DFT-r2SCAN predicts that the 99Ru Mössbauer spectrum of triclinic Ca$_2$CoRuO$_6$ (P$\bar{1}$) has a Ru Mössbauer isomer shift with respect to ruthenium metal of 0.07 mm/s, a Ru Mössbauer quadrupole coupling constant e²qQ of 0.40 mm/s, a main component V$_{zz}$ of the EFG tensor at Ru of 5.13 ×10²¹ V/m² and a ruthenium electric field gradient (EFG) asymmetry parameter of 0.43.